DFT results

trigonal Sc₃ZrIn₂C₂ (space group #164) by MS-PBEl → DOS near EF (about ±0.4 eV) 0.499 states/eV per atom
rhombohedral MgMnRh₂ (space group #166) by r2SCAN meta-GGA → DOS near EF (about ±0.4 eV) 0.546 states/eV per atom, largest atomic spin magnetic moment 3.928 μB